Calculations on RbCeGeS4 (P21/m) with r²SCAN+rVV10 yield a mean Bader basin volume (Rb) of 28.0 Å³, a mean Bader basin volume (Ce) of 20.4 Å³, a mean Bader basin volume (Ge) of 12.1 Å³ and a mean Bader basin volume (S) of 31.6 Å³.
With r²SCAN+U shifted to the HSE06 gap, we obtain for Mg2VO3 (Immm) a refractive index at 589 nm (along a) of 1.97, a refractive index at 589 nm (along b) of 1.93 and a refractive index at 589 nm (along c) of 1.88.
Calculations on Hf2TiGa (P4/mmm) with r²SCAN yield a colour CIELAB (L*) of 82, a colour CIELAB (a*) of -1, a colour CIELAB (b*) of 7 and a colour CIELAB (C*) of 7.
With r²SCAN, we obtain for Y3Cu2Zn9 (Immm) a colour CIELAB (L*) of 82, a colour CIELAB (a*) of 5, a colour CIELAB (b*) of 6 and a colour CIELAB (C*) of 7.